Task: estimate the HSE06 on r²SCAN geometries result for an O atom (bonded to 1 In, 1 Ga and 2 Zn; 2.89 Å from the defect) at interstitial H (charge -1; as a hydroxyl; nearest metals Zn at 2.7 Å, In at 2.7 Å, Ga at 3.0 Å, Ga at 3.1 Å and In at 3.2 Å) in InGaZnO₄ (amorphous, low density, 5.24 g/cm³) (remark: such values missed their lab check; a learned potential made the glass; metals trap two of the electrons, and in HSE06 such forms are almost never as stable as charge +1; includes a lasting rearrangement of the glass).
Answer: ¹⁷O quadrupole coupling constant (C_Q) -3.04 MHz